Calculated properties

- Bi2Li4NbO12Sb (Imm2): LDA (remark: doubtful: it includes the strain energy of another functional's geometry) mixing energy relative to Li2BiNbO6 and Li2BiSbO6 in the Amm2 structure 1.319 meV/atom